First-principles data

N_Si + H near the Si3N4/Si(001) interface (depth in Si = 2.1 Å, relative to interface 1) was studied in HSE06 (remark: one site in one model; one charge is only metastable; includes a wider rearrangement of the stack; this method missed its lab check), where its transition level above valence band of Si (+2/0) equals -0.35 eV and its transition level above valence band of Si (+1/0) equals -0.74 eV.

the O interstitial near the interfaces of a HfO2/SiO2/Si(110) gate stack (2.3 Å into the amorphous HfO2 from interface 3, the second interface of SiO2 with HfO2, bonded to 3 Hf + 1 O at charge 0, bonded to 2 Hf at charge -2) was studied in TASK (remark: one site in one model; one charge is only metastable; not converged with the cell's size; the same calculation in HSE06 missed its lab check), where its transition level above valence band of Si (0/-2) equals -1.12 eV.

Within HSE06, interstitial H near the interface of ZrO2/SiO2 on Si(001) (1.0 Å into the amorphous ZrO2 from interface 3, the second interface of SiO2 with ZrO2, bonded to 1 O at charge +1, bonded to 2 Zr at charge -1) (remark: one site in one model; one charge is only metastable; the H stays a proton, with its electrons on the stack's own atoms; this method missed its lab check) is found to have a transition level above valence band of Si (+1/0) of 1.87 eV, a transition level below conduction band of Si (+1/0) of -0.75 eV, a transition level above valence band of amorphous ZrO2 (+1/0) of 5.15 eV, a transition level below conduction band of amorphous ZrO2 (+1/0) of -0.09 eV, a transition level above valence band of amorphous SiO2 (+1/0) of 5.72 eV and a transition level below conduction band of amorphous SiO2 (+1/0) of 1.75 eV.

Within HISS, a near-interface V_O at Si(001)/SiO2, interface model 3 (d_int = 5.6 Å (in a-SiO2, from interface #1)) (remark: one site in one model; one charge is only metastable; includes a wider rearrangement of the stack; the same calculation in HSE06 missed its lab check) is found to have a transition level above valence band of Si (+1/0) of -1.32 eV.

a near-interface Si dangling bond (back-bonds to 2 Si, 1 O) with its Si replaced by As, HfO2 on Si(001) (0.5 Å deep in Si, interface 1, top HfO2/Si(001) interface) was studied in HSE06 (remark: one site in one model; a metastable level; this method missed its lab check), where its transition level above valence band of Si (0/-1) equals 0.97 eV and its transition level above valence band of Si (-1/-2) equals 0.93 eV.

a silicon monovacancy near the interface of Al2O3 with the (001) face of silicon (Si side of interface 1 (upper Si(001) face adjoining Al2O3), depth 8.6 Å, site with 4 Si neighbors) was studied in TASK (remark: one site in one model; one charge is only metastable; a nearby site is lower; a lower state of another sort isn't counted; the same calculation in HSE06 missed its lab check), where its transition level above valence band of Si (+2/+1) equals -0.60 eV and its transition level above valence band of Si (+1/0) equals -0.10 eV.

interstitial Si near the interface of Si4O5N2 on Si(001) (a-Si4O5N2, 0.3 Å from interface 1, bonding 1 N + 3 Si (charge +2) / 1 O + 2 Si (charge -2)) was studied in HSE06 (remark: one site in one model; one charge is only metastable; includes a wider rearrangement of the stack; a charge may be bound only by the small cell; this method missed its lab check), where its transition level above valence band of Si (0/-1) equals 2.60 eV, its transition level below conduction band of Si (0/-1) equals -1.47 eV, its transition level above valence band of amorphous Si4O5N2 (0/-1) equals 5.08 eV and its transition level below conduction band of amorphous Si4O5N2 (0/-1) equals 0.92 eV.

missing N atom near the interface of a Si2N2O film on Si(001) (interface 1, depth 2.4 Å into a-Si2N2O, 3 silicon neighbors) was studied in TASK (remark: one site in one model; the defect moves or rebonds away from this site; the same calculation in HSE06 missed its lab check), where its transition level above valence band of Si (+1/-1) equals 0.98 eV.